{"compound": "Au4Ag", "space_group": "Immm", "system": "(001) surface, 14.7 Å film", "method": "r²SCAN+D3(BJ)", "remark": "doubtful: it includes the strain energy of another functional's geometry", "specific surface energy [J/m^2]": 1.4}
{"compound": "Ti2C", "space_group": "R-3m", "system": "(11-20) surface, 6.2 Å film", "method": "DFT-LDA", "specific surface energy [J/m^2]": 3.5}
{"compound": "Hf4S2Se3Te3", "space_group": "#156", "method": "optB88-vdW", "density of states N(E) averaged over approximately E_F ± 0.4 eV [states/eV per atom]": 0.200}
{"compound": "HgZnSSe(11-20) surface", "space_group": "#156", "system": "4.0 Å film", "method": "HSE", "E_vac − E_CBM [eV]": 3.4}
{"compound": "NaLiTaNbO6", "space_group": "R3", "method": "GGA-PBE", "V/N [Å^3/atom]": 12}
{"compound": "2H-tungsten disulfide", "system": "sheet, 1 layer", "method": "DFT-LDA", "remark": "doubtful: it includes the strain energy of another functional's geometry", "formation enthalpy [eV atom⁻¹]": -1.0}
{"compound": "ordered Ta0.5Nb0.5P2(010) surface", "space_group": "#8", "system": "8.1 Å film", "method": "GGA-PBEsol", "specific surface energy [J/m^2]": 2.1}
{"compound": "ordered Si0.5Ge0.5O2(110) surface", "space_group": "#20", "system": "15.0 Å film", "method": "GGA-PBEsol", "specific surface energy [J/m^2]": 1.0}